Calculated properties

| formula | system | theory | molecular adsorption energy, E(surface + molecule) − E(surface) − E(molecule) [eV] |
|---|---|---|---|
| bare (0001) face of ruthenium | tricarbonyl(2,3-dimethylbutadiene)ruthenium adsorbed, supercell area of 1.01 nm² | r2SCAN+rVV10 | -4.14 |